Computed values

Compound	Symmetry	Functional	C33 [GPa]	C44 [GPa]	Hill-averaged Poisson ratio	Speed of sound (longitudinal, polycrystalline) [km s⁻¹]	Polycrystalline shear wave velocity [km s⁻¹]	Debye temperature (elastic) [K]
Nb3Ge2	P4/mbm	PBEsol	277.3	125.0	0.284	6.109	3.353	438.0
BiN2STi4	P-6m2	PBEsol	239.0	85.43	0.283	6.095	3.355	469.0